First-principles data

## MgNiGa2Al11 (No. 107)
r2SCAN meta-GGA results
volume: 15.7 Å³ per atom